- In2Al4As3Sb3 (P1), S substituting for As (next to 3 Al and 1 In), 1 in 6: PBEsol substitutional energy 0.10 eV
- Co$_{4}$Hf$_{3}$Ge$_{2}$Si$_{2}$ (C2/m), substitutional vanadium impurity at the Hf site (6-fold site), sublattice concentration 1/9: PBEsol substitutional energy 1.64 eV
- ScRhIn5 (P4/mmm), Y substituting for Sc, 1 in 4: GAM (remark: doubtful: it includes the strain energy of another functional's geometry) substitutional energy -0.44 eV
- TaZr$_{2}$Hf$_{3}$N$_{6}$ (P3m1), S$_{\mathrm{N}}$ center (site 5 of 6), sublattice concentration 1/24: optB88-vdW (remark: doubtful: it includes the strain energy of another functional's geometry) substitutional energy 2.71 eV
- Sn$_{2}$Ca$_{4}$N (I4$_{1}$/amd), O$_{\mathrm{N}}$ center, sublattice concentration 1/4: r²SCAN substitutional energy -3.46 eV
- W3Mo3RuIr (R3), Pt substituting for Ir, 1 in 4: PET-OMat-S (machine-learned potential) substitutional energy 0.07 eV
- AuScBa (P4/nmm), Hf$_{\mathrm{Sc}}$ center, sublattice concentration 1/8: PBEsol substitutional energy 0.59 eV
- ordered Hf$_{0.5}$Ti$_{4.5}$Ge$_{3}$ (P312), As$_{\mathrm{Ge}}$ center, sublattice concentration 1/12: r2SCAN+SOC (remark: doubtful: it includes the strain energy of another functional's geometry) substitutional energy -0.65 eV
- Ta$_{2}$ZrBa$_{3}$O$_{9}$ (P4/mmm), S$_{\mathrm{O}}$ center (site 2 of 4), sublattice concentration 1/18: r²SCAN substitutional energy 3.80 eV
- RbI$_{3}$ (rubidium triiodide) (Pnma), Cs$_{\mathrm{Rb}}$ center, sublattice concentration 1/8: HSE06 (remark: doubtful: it includes the strain energy of another functional's geometry) substitutional energy -0.19 eV
- MoP2 (Cmc21), Ag substituting for Mo, 1 in 12: rev-vdW-DF2 (remark: doubtful: it includes the strain energy of another functional's geometry) substitutional energy 3.95 eV
- tetragonal strontium hafnate (I4/mcm), Mg$_{\mathrm{Hf}}$ center, sublattice concentration 1/8: HSE06 (remark: doubtful: it includes the strain energy of another functional's geometry) substitutional energy 9.76 eV
- Ga$_{4}$Zn$_{2}$Y$_{3}$ (C2/m), Hf$_{\mathrm{Y}}$ center (site 2 of 2), sublattice concentration 1/9: PBEsol substitutional energy 0.75 eV
- Sc$_{6}$Y$_{2}$O (Fm$\bar{3}$m), B$_{\mathrm{O}}$ center, sublattice concentration 1/4: SevenNet-l3i5 (machine-learned potential) substitutional energy 5.75 eV
- AlCuTi$_{2}$ (P3m1), Zn$_{\mathrm{Al}}$ center (next to 6 Al, 3 Cu and 3 Ti), sublattice concentration 1/8: HSE06 (remark: doubtful: the cells may differ in a second way, such as a distortion that only some of them made, so their differences needn't come from the stated change) substitutional energy 0.36 eV
- A15 CoV$_{3}$, Sb$_{\mathrm{Co}}$ center, sublattice concentration 1/8: AM05 (remark: doubtful: it includes the strain energy of another functional's geometry) substitutional energy 0.86 eV
- AlIn$_{2}$N$_{3}$ (R3), As$_{\mathrm{N}}$ center (site 2 of 4), sublattice concentration 1/24: HSE06 (remark: doubtful: it includes the strain energy of another functional's geometry) substitutional energy 2.73 eV
- Ga$_{3}$PtSr (I4mm), Ag$_{\mathrm{Pt}}$ center, sublattice concentration 1/5: rev-vdW-DF2 (remark: doubtful: it includes the strain energy of another functional's geometry) substitutional energy 1.45 eV
- TiAl3-type InPd$_{3}$, Ca$_{\mathrm{Pd}}$ center (site 2 of 2), sublattice concentration 1/24: PBEsol substitutional energy -0.24 eV
- Al$_{4}$Ga$_{2}$N$_{5}$As (Cm), S$_{\mathrm{N}}$ center (site 2 of 5), sublattice concentration 1/10: MACE-MPA-0 (machine-learned potential) substitutional energy 0.43 eV
- TiZrHf$_{2}$N$_{4}$ (P3m1), C$_{\mathrm{N}}$ center (next to 6 Hf), sublattice concentration 1/16: LDA (remark: doubtful: it includes the strain energy of another functional's geometry) substitutional energy 2.71 eV
- Sn$_{4}$VS$_{3}$Se$_{7}$ (P3m1), In$_{\mathrm{Sn}}$ center (site 2 of 4), sublattice concentration 1/12: HSE06+D3(BJ) (remark: doubtful: it includes the strain energy of another functional's geometry) substitutional energy 0.67 eV
- orthorhombic ruthenium diboride, Ga$_{\mathrm{B}}$ center, sublattice concentration 1/16: PBEsol substitutional energy 2.31 eV
- SrH$_{4}$O$_{2}$Cl$_{2}$ (C2/c), Br$_{\mathrm{Cl}}$ center, sublattice concentration 1/8: vdW-DF2 (remark: doubtful: it includes the strain energy of another functional's geometry) substitutional energy 0.55 eV
- Ga$_{2}$AuPt (P$\bar{3}$m1), Pd$_{\mathrm{Au}}$ center, sublattice concentration 1/9: PET-OMAD-S (machine-learned potential) substitutional energy -0.63 eV
- Nb$_{2}$TaCN$_{2}$ (P3m1), O$_{\mathrm{C}}$ center (site 1 of 2), sublattice concentration 1/8: SOGGA (remark: doubtful: it includes the strain energy of another functional's geometry) substitutional energy -2.24 eV
- rhombohedral barium bismuthate, Se$_{\mathrm{O}}$ center, sublattice concentration 1/18: r2SCAN+D3(BJ) (remark: doubtful: it includes the strain energy of another functional's geometry) substitutional energy 2.94 eV
- SrCaPb (Pnma), Sn substituting for Pb, 1 in 8: r²SCAN substitutional energy -0.12 eV
- Fe3Co2Pt3Ni4 (Pmm2), Pd substituting for Ni (next to 4 Fe, 2 Ni and 6 Pt), 1 in 16: PBEsol substitutional energy 0.22 eV
- Bi$_{2}$Cu$_{2}$LaS$_{2}$O$_{4}$ (C2/m), B$_{\mathrm{S}}$ center, sublattice concentration 1/8: LDA (remark: doubtful: it includes the strain energy of another functional's geometry) substitutional energy 2.65 eV
- MgIrZn2 (I4/mmm), Ru substituting for Ir, 1 in 9: r2SCAN+rVV10+SOC (remark: doubtful: it includes the strain energy of another functional's geometry) substitutional energy 0.81 eV
- NbHf$_{4}$C$_{2}$N$_{3}$ (Cm), Si$_{\mathrm{C}}$ center (site 1 of 2), sublattice concentration 1/6: r2SCAN+SOC (remark: doubtful: it includes the strain energy of another functional's geometry) substitutional energy 4.25 eV